Calculated properties

(10-10) trigonal ordered MgSe0.5S0.5 surface (space group P3m1), terminated by MgSe over MgS, from the bulk band edges
functional: DFT (r2SCAN)
electron affinity: 3.29 eV

(130) orthorhombic Hf2ZrN4 surface (space group Cmcm), terminated by N over Zr, from the bulk band edges
functional: hybrid DFT (HSE06)
electron affinity: 3.71 eV

(100) monoclinic Cu2ZnSiSe2S2 surface (space group C2), terminated by half a layer of Cu over SeS, from the bulk band edges
functional: hybrid DFT (HSE06)
electron affinity: 3.20 eV

Sr6Sc2Al4O15 (space group C2), (100) surface, ending in O over O and SrScO, from the bulk band edges
functional: DFT (r2SCAN)
electron affinity: 1.49 eV

(001) monoclinic SrY2RhO6 surface (space group P2_1/c), terminated by O over O and SrRh, from the bulk band edges
functional: DFT (r2SCAN)
electron affinity: 3.55 eV

(110) tetragonal Ag2MgGeTe4 surface (space group I-42m), terminated by Te over 2 Ag, from the bulk band edges
functional: hybrid DFT (HSE06)
electron affinity: 5.09 eV

(10-11) rhombohedral CaFe2O(BO3)2 surface (space group R32), terminated by half a layer of CaO2 over OB, Fe, O, O, O, Fe, OB and CaO2, from the bulk band edges
functional: r2SCAN+U
electron affinity: 2.58 eV

(110) orthorhombic ZnBeS2 surface (space group Pna2_1), terminated by ZnS over ZnS, from the bulk band edges
functional: hybrid DFT (HSE06)
electron affinity: 2.07 eV

(11-1) monoclinic ZnNiP4O12 surface (space group C2/c), terminated by half a layer of O over Zn (out of ZnO), O, PO, O, O, O, PO, P (out of PO) and O, from the bulk band edges
functional: hybrid DFT (HSE06)
electron affinity: 4.01 eV

(0001) hexagonal Ba5Ru2O10 surface (space group P6_3/mmc), terminated by half a layer of O over Ba, from the bulk band edges
functional: DFT (r2SCAN)
electron affinity: 1.51 eV

(023) monoclinic GeNTe surface (space group C2/m), terminated by N over half a layer of Te and N, from the bulk band edges
functional: r2SCAN+rVV10
electron affinity: 3.83 eV

(001) triclinic K2Mo2O7 surface (space group P-1), terminated by O over K, from the bulk band edges
functional: DFT (r2SCAN)
electron affinity: 2.89 eV

(210) rock-salt BaSe surface, terminated by half a layer of BaSe over BaSe, from the bulk band edges
functional: r2SCAN+rVV10
electron affinity: 2.30 eV
experimental value: BaSe (cubic, Fm-3m): electron affinity 0.95 eV (298 K)

(10-1) monoclinic La2TiVO6 surface (space group P2_1/c), terminated by O over O and O, from the bulk band edges
functional: r2SCAN+U
electron affinity: 2.19 eV

(110) orthorhombic ScFe2Si2 surface (space group Pbcm), terminated by Si over Fe, from the bulk band edges
functional: hybrid DFT (HSE06)
electron affinity: 3.51 eV

(100) monoclinic BaGeS3 surface (space group P2_1/c), terminated by S over Ba, from the bulk band edges
functional: r2SCAN+rVV10
electron affinity: 2.92 eV

(001) tetragonal Mg2TiO4 surface, terminated by half a layer of Mg over O, from the bulk band edges
functional: DFT (r2SCAN)
electron affinity: 2.53 eV

(100) monoclinic BiSnBS4 surface (space group P2_1), terminated by half a layer of S over B, from the bulk band edges
functional: r2SCAN+rVV10
electron affinity: 4.18 eV

(111) monoclinic Cu2ScO4 surface (space group C2/c), terminated by half a layer of Cu over 2 O, from the bulk band edges
functional: DFT (r2SCAN)
electron affinity: 5.05 eV

(100) triclinic Pb2Se5 surface (space group P1), terminated by 2 Se over Se, from the bulk band edges
functional: hybrid DFT (HSE06)
electron affinity: 4.76 eV

(001) orthorhombic ordered Sr0.5Ca1.5Sn surface (space group Pmc2_1), terminated by Ca over Ca and Sn, from the bulk band edges
functional: DFT (r2SCAN)
electron affinity: 2.13 eV

(001) monoclinic SrAgBiSe3 surface (space group P2_1/m), terminated by Se over BiSe, from the bulk band edges
functional: hybrid DFT (HSE06)
electron affinity: 4.24 eV

CdZnTe2 (space group Cm), (30-1) surface, ending in ZnTe (out of CdZnTe2) over CdZnTe2, from the bulk band edges
functional: r2SCAN+rVV10
electron affinity: 4.06 eV

(011) monoclinic Th(C2O4)2·2H2O surface (space group C2/c), terminated by 4 O over O, from the bulk band edges
functional: hybrid DFT (HSE06)
electron affinity: 3.30 eV

(102) tetragonal MgMnGa4Se8 surface (space group P-4), terminated by Se over MnGa2Se3, from the bulk band edges
functional: r2SCAN+rVV10
electron affinity: 4.08 eV

(110) orthorhombic Sr2MnGaO5 surface (space group Ima2), terminated by half a layer of Mn over SrO, from the bulk band edges
functional: hybrid DFT (HSE06)
electron affinity: 2.28 eV

(0001) rhombohedral Ge2O3 surface (space group R-3), terminated by Ge over 3 O, from the bulk band edges
functional: r2SCAN+rVV10
electron affinity: 2.50 eV

Si2BP (space group I-42d), (101) surface, ending in P over Si, from the bulk band edges
functional: DFT (r2SCAN)
electron affinity: 4.97 eV

Sr2YNbO6 (space group P21/c), (001) surface, ending in 2 O over YNb, from the bulk band edges
functional: hybrid DFT (HSE06)
electron affinity: 1.69 eV

(010) monoclinic CuZn(OH)3Cl surface (space group P2_1/m), terminated by half a layer of H over half a layer of O, half a layer of Cu, half a layer of O, half a layer of H and ZnOHCl, from the bulk band edges
functional: hybrid DFT (HSE06)
electron affinity: 3.19 eV

(211) cubic Zn4P6N12Se surface (space group I-43m), terminated by half a layer of N over N, from the bulk band edges
functional: DFT (r2SCAN)
electron affinity: 2.15 eV

(01-12) rhombohedral Ti2Ru3As2 surface (space group R3m), terminated by Ru over 2 Ti, from the bulk band edges
functional: DFT (r2SCAN)
electron affinity: 3.37 eV